Relaxed structures from a DFT study of a neutral P atom on N's site in H-covered GaN(0001)

They can include metastable forms and reference structures, such as a clean host or a free molecule. Learned potentials proposed many of the starting structures, and made any amorphous part.

A slab (B3F9Ga60H18N59P), relaxed in r2SCAN+rVV10 with the first 45 atoms held:
150
Lattice="11.0051 0 0 -5.5026 9.5307 0 0 0 27.5" pbc="T T F"
F 0.544 0.077 6
F 2.546 1.078 6
F 7.915 2.021 6
F 6.047 3.254 6
F 8.049 4.255 6
F 2.412 5.198 6
F 0.545 6.431 6
F 2.546 7.432 6
F -3.091 8.375 6
B 1.834 0 6.457
B 7.337 3.177 6.457
B 1.834 6.354 6.457
H 7.337 0 6.987
H -0.917 1.588 6.987
H 4.586 1.588 6.987
H 1.834 3.177 6.987
H -0.917 4.765 6.987
H 4.585 4.765 6.987
H -3.668 6.354 6.987
H -0.917 7.942 6.987
H 4.585 7.942 6.987
N 1.834 0 7.997
N 7.337 0 7.997
N -0.917 1.588 7.997
N 4.586 1.588 7.997
N 1.834 3.177 7.997
N 7.337 3.177 7.997
N -0.917 4.765 7.997
N 4.585 4.765 7.997
N -3.668 6.354 7.997
N 1.834 6.354 7.997
N -0.917 7.942 7.997
N 4.585 7.942 7.997
Ga 3.668 0 8.635
Ga 9.171 0 8.635
Ga 0.917 1.588 8.635
Ga 6.42 1.588 8.635
Ga -1.834 3.177 8.635
Ga 3.668 3.177 8.635
Ga 0.917 4.765 8.635
Ga 6.42 4.765 8.635
Ga -1.834 6.354 8.635
Ga 3.668 6.354 8.635
Ga -4.585 7.942 8.635
Ga 0.917 7.942 8.635
N 3.676 0.001 10.577
N 9.171 0.001 10.57
N 0.914 1.594 10.577
N 6.415 1.583 10.578
N -1.828 3.176 10.577
N 3.669 3.176 10.57
N 0.915 4.76 10.578
N 6.414 4.768 10.578
N -1.832 6.354 10.57
N 3.674 6.353 10.577
N 0.913 7.948 10.577
N 6.416 7.938 10.578
Ga 1.836 0.002 11.214
Ga 7.334 0.001 11.228
Ga -0.915 1.591 11.231
Ga 4.586 1.587 11.234
Ga 1.834 3.177 11.228
Ga 7.337 3.175 11.216
Ga -0.916 4.762 11.229
Ga 4.584 4.766 11.232
Ga 1.834 6.356 11.214
Ga 7.334 6.352 11.221
Ga -0.916 7.947 11.231
Ga 4.585 7.94 11.229
N 1.839 0.003 13.163
N 7.337 0.002 13.166
N -0.913 1.589 13.172
N 4.584 1.588 13.177
N 1.837 3.177 13.166
N 7.339 3.172 13.166
N -0.918 4.763 13.17
N 4.58 4.764 13.175
N 7.335 6.349 13.155
N 1.833 6.359 13.163
N -0.917 7.946 13.172
N 4.582 7.941 13.17
Ga 3.667 0.001 13.829
Ga 9.168 0.003 13.812
Ga 0.924 1.592 13.818
Ga 6.42 1.585 13.821
Ga 3.664 3.174 13.826
Ga 9.171 3.174 13.821
Ga 0.922 4.766 13.807
Ga 6.42 4.763 13.809
Ga -1.84 6.355 13.801
Ga 3.663 6.353 13.821
Ga -4.58 7.94 13.796
Ga 0.919 7.948 13.818
N 9.17 0.006 15.747
N 0.923 4.767 15.744
N 6.417 4.76 15.747
N -1.847 6.357 15.732
N -4.576 7.933 15.729
N 0.933 1.598 15.762
N 6.418 1.578 15.764
N -1.829 3.17 15.777
N 3.66 3.17 15.766
N 3.66 6.355 15.777
N 0.918 7.96 15.762
N -1.835 9.53 15.786
Ga -0.891 1.561 16.397
Ga 4.593 1.6 16.429
Ga 7.312 3.171 16.399
Ga 4.593 4.741 16.399
Ga -0.907 4.796 16.363
Ga 7.332 6.346 16.425
Ga 1.798 6.362 16.398
Ga -0.912 7.916 16.397
Ga 4.608 7.966 16.363
Ga -3.694 9.521 16.397
Ga 7.348 0.008 16.464
Ga 1.835 3.191 16.464
N 7.384 3.209 18.341
N -0.915 4.806 18.309
N 4.59 4.822 18.341
N 7.327 6.337 18.335
N -0.911 7.842 18.344
N 4.62 7.965 18.308
N -3.758 9.486 18.344
N -0.877 1.568 18.364
N 1.767 3.242 18.378
N 1.796 6.379 18.365
N 1.923 9.506 18.378
Ga -1.775 3.19 18.612
Ga 3.65 6.412 18.612
P 4.637 1.678 18.822
Ga -1.96 9.313 18.801
Ga 0.956 1.613 19.116
Ga 0.856 4.806 19.117
Ga 6.425 4.774 19.091
Ga -1.883 6.301 19.099
Ga 6.398 7.873 19.099
Ga 0.919 7.988 19.116
Ga 3.734 9.498 19.116
Ga 6.841 1.582 19.322
Ga 3.452 3.538 19.322
H 6.386 4.706 20.638
H -1.876 6.312 20.647
H 6.405 7.885 20.647
H 0.995 1.576 20.664
H 0.746 4.848 20.657
H 0.867 8.003 20.664
H 3.825 9.424 20.656
H 7.328 1.677 20.786
H 3.291 4.008 20.785

A slab (B3F9Ga60H18N59P), relaxed in r2SCAN+rVV10 with the first 45 atoms held:
150
Lattice="11.0051 0 0 -5.5026 9.5307 0 0 0 27.5" pbc="T T F"
F 0.544 0.077 6
F 2.546 1.078 6
F 7.915 2.021 6
F 6.047 3.254 6
F 8.049 4.255 6
F 2.412 5.198 6
F 0.545 6.431 6
F 2.546 7.432 6
F -3.091 8.375 6
B 1.834 0 6.457
B 7.337 3.177 6.457
B 1.834 6.354 6.457
H 7.337 0 6.987
H -0.917 1.588 6.987
H 4.586 1.588 6.987
H 1.834 3.177 6.987
H -0.917 4.765 6.987
H 4.585 4.765 6.987
H -3.668 6.354 6.987
H -0.917 7.942 6.987
H 4.585 7.942 6.987
N 1.834 0 7.997
N 7.337 0 7.997
N -0.917 1.588 7.997
N 4.586 1.588 7.997
N 1.834 3.177 7.997
N 7.337 3.177 7.997
N -0.917 4.765 7.997
N 4.585 4.765 7.997
N -3.668 6.354 7.997
N 1.834 6.354 7.997
N -0.917 7.942 7.997
N 4.585 7.942 7.997
Ga 3.668 0 8.635
Ga 9.171 0 8.635
Ga 0.917 1.588 8.635
Ga 6.42 1.588 8.635
Ga -1.834 3.177 8.635
Ga 3.668 3.177 8.635
Ga 0.917 4.765 8.635
Ga 6.42 4.765 8.635
Ga -1.834 6.354 8.635
Ga 3.668 6.354 8.635
Ga -4.585 7.942 8.635
Ga 0.917 7.942 8.635
N 3.675 0.001 10.575
N 9.172 -0.001 10.57
N 0.914 1.594 10.579
N 6.416 1.584 10.578
N -1.827 3.177 10.575
N 3.669 3.177 10.571
N 0.914 4.76 10.579
N 6.416 4.77 10.578
N -1.833 6.354 10.57
N 3.675 6.354 10.575
N 0.912 7.947 10.578
N 6.415 7.937 10.578
Ga 1.836 0 11.213
Ga 7.335 0 11.226
Ga -0.918 1.592 11.23
Ga 4.585 1.585 11.23
Ga 1.833 3.177 11.231
Ga 7.34 3.177 11.215
Ga -0.917 4.762 11.23
Ga 4.585 4.769 11.23
Ga 1.836 6.354 11.213
Ga 7.335 6.354 11.226
Ga -0.918 7.947 11.232
Ga 4.585 7.938 11.232
N 1.838 -0.001 13.161
N 7.338 0 13.163
N 4.583 1.586 13.17
N 10.085 1.591 13.17
N 1.836 3.177 13.173
N 7.345 3.177 13.165
N -0.92 4.763 13.17
N 4.583 4.768 13.17
N -3.667 6.354 13.163
N 1.838 6.354 13.161
N -0.922 7.949 13.173
N 4.581 7.936 13.174
Ga 3.664 0.005 13.835
Ga 9.17 -0.001 13.811
Ga 0.916 1.583 13.807
Ga 6.422 1.589 13.806
Ga -1.83 3.177 13.835
Ga 3.673 3.177 13.812
Ga 0.916 4.771 13.807
Ga 6.422 4.765 13.806
Ga 3.664 6.349 13.835
Ga -1.835 6.354 13.811
Ga -4.584 7.942 13.806
Ga 0.918 7.942 13.806
N 0.914 1.581 15.746
N 6.423 1.589 15.741
N 3.677 3.177 15.749
N 0.914 4.773 15.746
N 6.423 4.765 15.741
N -1.835 6.357 15.744
N 0.915 7.945 15.741
N 6.418 7.94 15.741
N 3.667 9.528 15.744
N 3.661 0.013 15.8
N -1.82 3.177 15.8
N 3.661 6.341 15.8
Ga 7.336 0 16.412
Ga 4.61 1.619 16.418
Ga 10.103 1.552 16.418
Ga 1.834 3.177 16.389
Ga 7.317 3.177 16.394
Ga 4.611 4.735 16.418
Ga -0.902 4.802 16.418
Ga -3.669 6.354 16.412
Ga 1.795 6.36 16.419
Ga -0.906 7.925 16.394
Ga 4.596 7.959 16.393
Ga -3.707 9.525 16.419
N 7.336 0 18.307
N 7.332 3.177 18.343
N -3.668 6.354 18.307
N -0.915 7.938 18.343
N 4.588 7.946 18.343
N 10.036 1.516 18.383
N 4.674 1.579 18.383
N -0.969 4.837 18.383
N 4.674 4.775 18.383
N 1.798 6.435 18.383
N -3.705 9.45 18.383
Ga 3.659 0.017 18.643
Ga -1.815 3.177 18.643
Ga 3.659 6.337 18.643
P 1.834 3.177 18.677
Ga 6.509 1.552 19.108
Ga 6.509 4.802 19.108
Ga -1.91 6.413 19.107
Ga 6.406 7.846 19.108
Ga 0.904 8.038 19.108
Ga 3.592 9.471 19.107
Ga 0.758 1.313 19.32
Ga 3.986 3.177 19.319
Ga 0.758 5.04 19.32
H 6.563 1.568 20.652
H 6.563 4.785 20.652
H -1.922 6.468 20.652
H 6.366 7.809 20.653
H 0.863 8.076 20.652
H 3.579 9.418 20.652
H 0.578 1.001 20.818
H 4.346 3.177 20.817
H 0.579 5.353 20.818

A slab (B3F9Ga60H18N59P), relaxed in r2SCAN+rVV10 with the first 45 atoms held:
150
Lattice="11.0051 0 0 -5.5026 9.5307 0 0 0 27.5" pbc="T T F"
F 0.544 0.077 6
F 2.546 1.078 6
F 7.915 2.021 6
F 6.047 3.254 6
F 8.049 4.255 6
F 2.412 5.198 6
F 0.545 6.431 6
F 2.546 7.432 6
F -3.091 8.375 6
B 1.834 0 6.457
B 7.337 3.177 6.457
B 1.834 6.354 6.457
H 7.337 0 6.987
H -0.917 1.588 6.987
H 4.586 1.588 6.987
H 1.834 3.177 6.987
H -0.917 4.765 6.987
H 4.585 4.765 6.987
H -3.668 6.354 6.987
H -0.917 7.942 6.987
H 4.585 7.942 6.987
N 1.834 0 7.997
N 7.337 0 7.997
N -0.917 1.588 7.997
N 4.586 1.588 7.997
N 1.834 3.177 7.997
N 7.337 3.177 7.997
N -0.917 4.765 7.997
N 4.585 4.765 7.997
N -3.668 6.354 7.997
N 1.834 6.354 7.997
N -0.917 7.942 7.997
N 4.585 7.942 7.997
Ga 3.668 0 8.635
Ga 9.171 0 8.635
Ga 0.917 1.588 8.635
Ga 6.42 1.588 8.635
Ga -1.834 3.177 8.635
Ga 3.668 3.177 8.635
Ga 0.917 4.765 8.635
Ga 6.42 4.765 8.635
Ga -1.834 6.354 8.635
Ga 3.668 6.354 8.635
Ga -4.585 7.942 8.635
Ga 0.917 7.942 8.635
N 9.172 0 10.575
N 0.905 1.582 10.573
N 6.43 1.581 10.573
N -1.828 3.177 10.584
N 3.669 3.177 10.573
N 0.905 4.771 10.574
N 6.43 4.772 10.573
N -1.833 6.354 10.576
N 3.669 6.367 10.572
N 0.914 7.945 10.585
N 6.417 7.939 10.585
N -1.833 9.518 10.572
Ga 1.835 0.001 11.229
Ga 4.599 1.563 11.195
Ga 10.084 1.591 11.243
Ga 1.806 3.177 11.193
Ga 7.338 3.177 11.227
Ga -0.921 4.763 11.242
Ga 4.599 4.791 11.195
Ga -3.667 6.359 11.236
Ga 1.836 6.353 11.229
Ga -0.915 7.941 11.242
Ga 4.588 7.944 11.242
Ga 1.835 9.526 11.236
N 4.605 1.551 13.12
N 1.793 3.177 13.116
N 4.605 4.803 13.12
N 1.842 0.011 13.188
N 10.079 1.592 13.188
N 7.329 3.177 13.186
N -0.926 4.762 13.188
N 1.842 6.343 13.189
N -3.666 6.363 13.177
N -0.914 7.94 13.187
N 4.589 7.945 13.187
N 1.837 9.522 13.178
Ga 3.669 3.177 13.595
Ga 3.677 0.001 13.849
Ga 0.913 1.599 13.837
Ga 6.419 1.577 13.828
Ga 9.161 3.177 13.849
Ga 0.913 4.755 13.837
Ga 6.419 4.777 13.828
Ga -1.838 6.355 13.828
Ga 3.677 6.353 13.849
Ga -4.579 7.95 13.835
Ga 0.923 7.935 13.835
Ga 3.665 9.529 13.829
N 6.486 1.536 15.775
N 0.847 1.567 15.787
P 3.644 3.177 15.804
N 9.15 3.177 15.816
N 0.846 4.786 15.788
N 6.486 4.818 15.776
N -1.843 6.359 15.766
N 3.681 6.424 15.818
N 0.93 7.926 15.781
N -4.573 7.959 15.781
N -1.822 9.461 15.817
N 3.66 9.525 15.766
Ga 1.817 0.019 16.438
Ga 10.046 1.551 16.434
Ga 7.287 3.177 16.426
Ga -0.959 4.803 16.434
Ga 1.817 6.334 16.438
Ga -0.888 7.878 16.434
Ga 4.615 8.007 16.434
Ga 4.726 1.414 16.533
Ga 4.726 4.94 16.534
Ga -3.637 6.395 16.476
Ga 1.866 9.49 16.477
Ga 1.583 3.177 16.596
N 1.804 0.009 18.406
N 10.077 1.568 18.4
N 7.288 3.177 18.388
N -0.928 4.786 18.401
N 1.804 6.345 18.406
N -3.671 6.364 18.391
N -0.908 7.905 18.394
N 4.594 7.98 18.394
N 1.832 9.52 18.392
N 4.616 1.555 18.49
N 1.762 3.177 18.495
N 4.616 4.798 18.49
Ga 9.148 3.177 18.67
Ga 3.653 6.388 18.732
Ga -1.85 9.497 18.733
Ga 3.634 3.177 19.146
Ga 9.136 0.001 19.161
Ga 0.889 1.586 19.209
Ga 6.459 1.557 19.194
Ga 0.89 4.768 19.209
Ga 6.459 4.797 19.194
Ga -1.869 6.353 19.161
Ga 6.424 7.924 19.151
Ga 0.921 7.961 19.151
H 6.539 1.601 20.737
H 3.665 3.177 20.698
H 6.539 4.753 20.737
H -1.843 6.371 20.707
H 0.906 7.948 20.699
H 6.409 7.936 20.699
H 3.661 9.514 20.707
H 0.839 1.489 20.751
H 0.84 4.865 20.751

A slab (B3F9Ga60H18N59P), relaxed in r2SCAN+rVV10 with the first 45 atoms held:
150
Lattice="11.0051 0 0 -5.5026 9.5307 0 0 0 27.5" pbc="T T F"
F 0.544 0.077 6
F 2.546 1.078 6
F 7.915 2.021 6
F 6.047 3.254 6
F 8.049 4.255 6
F 2.412 5.198 6
F 0.545 6.431 6
F 2.546 7.432 6
F -3.091 8.375 6
B 1.834 0 6.457
B 7.337 3.177 6.457
B 1.834 6.354 6.457
H 7.337 0 6.987
H -0.917 1.588 6.987
H 4.586 1.588 6.987
H 1.834 3.177 6.987
H -0.917 4.765 6.987
H 4.585 4.765 6.987
H -3.668 6.354 6.987
H -0.917 7.942 6.987
H 4.585 7.942 6.987
N 1.834 0 7.997
N 7.337 0 7.997
N -0.917 1.588 7.997
N 4.586 1.588 7.997
N 1.834 3.177 7.997
N 7.337 3.177 7.997
N -0.917 4.765 7.997
N 4.585 4.765 7.997
N -3.668 6.354 7.997
N 1.834 6.354 7.997
N -0.917 7.942 7.997
N 4.585 7.942 7.997
Ga 3.668 0 8.635
Ga 9.171 0 8.635
Ga 0.917 1.588 8.635
Ga 6.42 1.588 8.635
Ga -1.834 3.177 8.635
Ga 3.668 3.177 8.635
Ga 0.917 4.765 8.635
Ga 6.42 4.765 8.635
Ga -1.834 6.354 8.635
Ga 3.668 6.354 8.635
Ga -4.585 7.942 8.635
Ga 0.917 7.942 8.635
N 3.675 0 10.581
N 9.17 0 10.577
N 0.905 1.604 10.573
N 6.43 1.585 10.573
N -1.828 3.177 10.583
N 3.664 3.189 10.565
N 0.915 4.759 10.585
N 6.417 4.772 10.585
N -1.838 6.342 10.565
N 3.675 6.354 10.583
N 0.927 7.946 10.573
N 6.408 7.926 10.573
Ga 1.808 0 11.178
Ga 7.334 0 11.241
Ga 4.6 1.61 11.195
Ga 10.084 1.591 11.242
Ga 1.833 3.176 11.241
Ga 7.34 3.181 11.225
Ga -0.914 4.759 11.242
Ga 4.588 4.772 11.242
Ga 1.838 6.35 11.225
Ga -3.669 6.355 11.241
Ga -0.903 7.92 11.195
Ga 4.581 7.94 11.241
N 1.794 0 13.112
N 4.604 1.624 13.122
N -0.898 7.907 13.122
N 7.325 0 13.188
N 10.08 1.586 13.186
N 1.842 3.165 13.188
N 7.339 3.183 13.178
N -0.914 4.761 13.187
N 4.589 4.77 13.187
N 1.837 6.347 13.178
N -3.661 6.365 13.188
N 4.578 7.944 13.186
Ga 3.666 0 13.588
Ga 9.158 0 13.837
Ga 0.914 1.58 13.836
Ga 6.417 1.597 13.836
Ga 3.676 3.177 13.841
Ga 9.169 3.177 13.837
Ga 0.924 4.756 13.832
Ga 6.427 4.775 13.833
Ga -1.827 6.354 13.841
Ga 3.667 6.354 13.837
Ga 0.914 7.934 13.836
Ga -4.589 7.95 13.836
P 3.667 0 15.82
N 9.142 0 15.779
N 0.852 1.617 15.783
N 6.477 1.631 15.783
N -1.835 3.177 15.795
N 3.676 3.248 15.786
N 0.932 4.741 15.777
N 6.434 4.79 15.777
N -1.826 6.283 15.786
N 3.668 6.354 15.795
N 0.975 7.899 15.783
N 6.354 7.914 15.783
Ga 10.049 1.574 16.43
Ga 7.344 3.218 16.431
Ga -0.884 4.738 16.43
Ga 4.618 4.792 16.43
Ga 1.841 6.312 16.43
Ga 4.546 7.957 16.43
Ga 7.316 0 16.482
Ga 1.844 3.159 16.482
Ga -3.659 6.371 16.482
Ga 1.567 0 16.552
Ga 4.719 1.819 16.552
Ga -0.783 7.712 16.551
N 7.323 0 18.397
N 10.089 1.567 18.393
N 1.84 3.166 18.398
N 7.318 3.187 18.393
N -0.899 4.776 18.393
N 4.604 4.754 18.393
N 1.815 6.344 18.393
N -3.662 6.365 18.398
N 4.586 7.963 18.393
N 1.762 0 18.493
N 4.621 1.65 18.493
N -0.881 7.88 18.492
Ga 3.668 0 18.594
Ga -1.834 3.177 18.692
Ga 3.668 6.354 18.692
Ga 9.139 0 19.149
Ga 0.933 4.737 19.149
Ga 6.435 4.793 19.149
Ga 0.906 1.631 19.198
Ga 6.462 1.576 19.198
Ga 3.637 3.207 19.198
Ga -1.866 6.323 19.197
Ga 6.409 7.9 19.198
Ga 0.959 7.954 19.198
H 9.184 0 20.695
H 6.54 1.609 20.742
H 0.839 1.683 20.742
H 3.626 3.291 20.742
H 0.912 4.776 20.695
H 6.413 4.754 20.695
H -1.877 6.24 20.741
H 6.342 7.848 20.742
H 1.037 7.923 20.742

A slab (B3F9Ga60H18N59P), relaxed in r2SCAN+rVV10 with the first 45 atoms held:
150
Lattice="11.0051 0 0 -5.5026 9.5307 0 0 0 27.5" pbc="T T F"
F 0.544 0.077 6
F 2.546 1.078 6
F 7.915 2.021 6
F 6.047 3.254 6
F 8.049 4.255 6
F 2.412 5.198 6
F 0.545 6.431 6
F 2.546 7.432 6
F -3.091 8.375 6
B 1.834 0 6.457
B 7.337 3.177 6.457
B 1.834 6.354 6.457
H 7.337 0 6.987
H -0.917 1.588 6.987
H 4.586 1.588 6.987
H 1.834 3.177 6.987
H -0.917 4.765 6.987
H 4.585 4.765 6.987
H -3.668 6.354 6.987
H -0.917 7.942 6.987
H 4.585 7.942 6.987
N 1.834 0 7.997
N 7.337 0 7.997
N -0.917 1.588 7.997
N 4.586 1.588 7.997
N 1.834 3.177 7.997
N 7.337 3.177 7.997
N -0.917 4.765 7.997
N 4.585 4.765 7.997
N -3.668 6.354 7.997
N 1.834 6.354 7.997
N -0.917 7.942 7.997
N 4.585 7.942 7.997
Ga 3.668 0 8.635
Ga 9.171 0 8.635
Ga 0.917 1.588 8.635
Ga 6.42 1.588 8.635
Ga -1.834 3.177 8.635
Ga 3.668 3.177 8.635
Ga 0.917 4.765 8.635
Ga 6.42 4.765 8.635
Ga -1.834 6.354 8.635
Ga 3.668 6.354 8.635
Ga -4.585 7.942 8.635
Ga 0.917 7.942 8.635
N 6.454 1.582 10.549
N 3.651 3.209 10.541
N -1.846 9.496 10.548
N 9.179 0.002 10.578
N 0.924 1.592 10.595
N -1.82 3.174 10.585
N 0.913 4.767 10.586
N 6.411 4.761 10.595
N -1.838 6.348 10.578
N 3.67 6.358 10.585
N 6.415 7.929 10.586
N 0.909 7.954 10.595
Ga 4.586 1.585 11.041
Ga 7.345 0 11.249
Ga 1.83 3.185 11.25
Ga 7.348 3.174 11.238
Ga -0.917 4.762 11.241
Ga 7.332 6.346 11.247
Ga 1.832 6.36 11.235
Ga 4.586 7.939 11.241
Ga -3.669 9.521 11.239
Ga -0.909 1.59 11.251
Ga 4.58 4.775 11.254
Ga -0.923 7.937 11.255
N -0.899 1.59 13.203
P 4.582 1.586 13.234
N 1.772 3.224 13.198
N 7.412 3.207 13.197
N -0.919 4.764 13.188
N 4.574 4.845 13.206
N 7.328 6.336 13.196
N 1.828 6.37 13.195
N -0.929 7.866 13.207
N 4.584 7.941 13.188
N -3.727 9.482 13.199
N 1.908 9.499 13.197
Ga 0.937 1.589 13.852
Ga 6.664 1.587 13.94
Ga -1.784 3.187 13.867
Ga 3.544 3.387 13.946
Ga 0.885 4.805 13.851
Ga 6.414 4.751 13.853
Ga -1.855 6.304 13.856
Ga 3.65 6.403 13.867
Ga 6.388 7.9 13.852
Ga 0.911 7.958 13.852
Ga 3.718 9.521 13.856
Ga -1.957 9.32 13.964
N 9.178 0 15.801
N 0.927 1.594 15.8
N -1.823 3.18 15.833
N 0.914 4.771 15.798
N 6.42 4.765 15.801
N -1.843 6.343 15.801
N 3.666 6.365 15.833
N 6.416 7.929 15.798
N 0.919 7.953 15.799
N 6.476 1.586 15.862
N 3.638 3.224 15.866
N -1.86 9.486 15.908
Ga 4.603 1.617 16.407
Ga -0.899 1.566 16.452
Ga 1.811 3.186 16.523
Ga 7.326 3.195 16.482
Ga -0.901 4.789 16.461
Ga 4.608 4.766 16.482
Ga 1.807 6.358 16.452
Ga 7.335 6.351 16.498
Ga -0.893 7.889 16.481
Ga 4.6 7.967 16.461
Ga -3.727 9.524 16.481
Ga 1.853 9.515 16.523
N 1.8 0.001 18.434
N -0.904 1.568 18.413
N 4.6 1.612 18.377
N 1.822 3.177 18.43
N 7.321 3.188 18.436
N -0.902 4.788 18.418
N 4.604 4.757 18.437
N -3.667 6.356 18.41
N 1.811 6.354 18.413
N -0.898 7.913 18.434
N 4.599 7.966 18.418
N 1.841 9.521 18.429
Ga 3.67 0.002 18.66
Ga -1.827 3.178 18.707
Ga 3.666 6.36 18.707
Ga 9.151 0.002 19.181
Ga 0.923 1.611 19.19
Ga 6.425 1.566 19.158
Ga 3.647 3.169 19.158
Ga 0.93 4.749 19.182
Ga 6.438 4.796 19.192
Ga -1.861 6.351 19.181
Ga 6.432 7.917 19.182
Ga 0.934 7.958 19.19
H 9.195 0.008 20.727
H 0.891 1.589 20.736
H 6.386 1.587 20.706
H 3.684 3.147 20.705
H 0.913 4.79 20.728
H 6.429 4.781 20.738
H -1.844 6.336 20.727
H 0.932 7.919 20.736
H 6.41 7.924 20.728

A slab (B3F9Ga60H18N59P), relaxed in r2SCAN+rVV10 with the first 45 atoms held:
150
Lattice="11.0051 0 0 -5.5026 9.5307 0 0 0 27.5" pbc="T T F"
F 0.544 0.077 6
F 2.546 1.078 6
F 7.915 2.021 6
F 6.047 3.254 6
F 8.049 4.255 6
F 2.412 5.198 6
F 0.545 6.431 6
F 2.546 7.432 6
F -3.091 8.375 6
B 1.834 0 6.457
B 7.337 3.177 6.457
B 1.834 6.354 6.457
H 7.337 0 6.987
H -0.917 1.588 6.987
H 4.586 1.588 6.987
H 1.834 3.177 6.987
H -0.917 4.765 6.987
H 4.585 4.765 6.987
H -3.668 6.354 6.987
H -0.917 7.942 6.987
H 4.585 7.942 6.987
N 1.834 0 7.997
N 7.337 0 7.997
N -0.917 1.588 7.997
N 4.586 1.588 7.997
N 1.834 3.177 7.997
N 7.337 3.177 7.997
N -0.917 4.765 7.997
N 4.585 4.765 7.997
N -3.668 6.354 7.997
N 1.834 6.354 7.997
N -0.917 7.942 7.997
N 4.585 7.942 7.997
Ga 3.668 0 8.635
Ga 9.171 0 8.635
Ga 0.917 1.588 8.635
Ga 6.42 1.588 8.635
Ga -1.834 3.177 8.635
Ga 3.668 3.177 8.635
Ga 0.917 4.765 8.635
Ga 6.42 4.765 8.635
Ga -1.834 6.354 8.635
Ga 3.668 6.354 8.635
Ga -4.585 7.942 8.635
Ga 0.917 7.942 8.635
N 0.892 1.561 10.548
N 3.707 3.177 10.541
N 0.893 4.793 10.548
N 3.669 0.009 10.594
N 6.422 1.586 10.587
N -1.82 3.177 10.594
N 6.422 4.768 10.587
N 3.669 6.346 10.594
N -1.836 6.361 10.579
N 6.409 7.933 10.587
N 0.907 7.952 10.587
N 3.667 9.524 10.578
Ga 1.832 3.177 11.036
Ga 7.335 0 11.237
Ga 7.344 3.177 11.235
Ga 1.828 6.361 11.238
Ga 7.334 6.354 11.237
Ga -3.675 9.524 11.238
Ga 4.594 1.588 11.254
Ga 10.084 1.582 11.254
Ga -0.921 4.772 11.254
Ga 4.594 4.766 11.254
Ga 4.581 7.933 11.251
Ga -0.922 7.951 11.251
N 7.338 -0.001 13.18
N 10.022 1.542 13.206
N 4.656 1.556 13.207
P 1.836 3.176 13.226
N 7.358 3.177 13.196
N -0.983 4.812 13.206
N 4.657 4.798 13.207
N -3.668 6.354 13.18
N 1.826 6.433 13.198
N 4.573 7.924 13.205
N -0.929 7.96 13.204
N -3.676 9.452 13.198
Ga 3.657 0.015 13.868
Ga 0.798 1.38 13.942
Ga 6.473 1.578 13.851
Ga -1.819 3.177 13.867
Ga 3.907 3.177 13.947
Ga 6.474 4.776 13.852
Ga 0.798 4.973 13.941
Ga 3.657 6.339 13.868
Ga -1.872 6.394 13.856
Ga 6.404 7.891 13.852
Ga 0.901 7.993 13.852
Ga 3.631 9.491 13.857
N 3.664 0.006 15.836
N 6.434 1.583 15.798
N -1.828 3.177 15.836
N 6.433 4.772 15.799
N 3.664 6.349 15.836
N -1.848 6.363 15.802
N 6.418 7.927 15.798
N 0.916 7.958 15.799
N 3.655 9.522 15.802
N 0.892 1.544 15.865
N 3.718 3.176 15.868
N 0.892 4.808 15.864
Ga 7.336 0 16.504
Ga 4.62 1.594 16.482
Ga 10.076 1.556 16.482
Ga 1.833 3.177 16.459
Ga 7.313 3.177 16.451
Ga -0.929 4.799 16.481
Ga 4.62 4.759 16.482
Ga -3.669 6.354 16.504
Ga 1.81 6.38 16.482
Ga -0.906 7.923 16.45
Ga 4.597 7.962 16.45
Ga -3.692 9.503 16.482
N 7.336 0 18.415
N 4.604 1.597 18.438
N 10.086 1.568 18.437
N 1.833 3.177 18.381
N 7.308 3.177 18.411
N -0.919 4.786 18.438
N 4.604 4.757 18.437
N -3.669 6.354 18.415
N 1.816 6.366 18.437
N -0.903 7.919 18.41
N 4.599 7.966 18.41
N -3.687 9.519 18.438
Ga 9.162 3.177 18.718
Ga 3.672 6.361 18.718
Ga -1.831 9.524 18.718
Ga 0.932 1.616 19.161
Ga 6.439 1.568 19.182
Ga 3.637 3.177 19.159
Ga 0.932 4.739 19.16
Ga 6.439 4.787 19.182
Ga -1.863 6.361 19.181
Ga 6.427 7.915 19.182
Ga 0.925 7.971 19.182
Ga 3.64 9.524 19.181
H 0.925 1.605 20.709
H 6.45 1.601 20.729
H 3.651 3.177 20.707
H 0.925 4.75 20.708
H 6.45 4.753 20.729
H -1.839 6.386 20.727
H 6.393 7.922 20.728
H 0.891 7.963 20.728
H 3.663 9.499 20.728
